According to G0W0 from r2SCAN, ScInTe3 (Cmc21) (start: r²SCAN, carriers: electrons) (remark: or more) has a G0W0 electron effective mass along the heaviest direction of 50 m0.
According to G0W0 from r2SCAN, Ba5Ta4O15 (P-3m1) (remark: or more) has a G0W0 electron effective mass along the heaviest direction of 50 m0.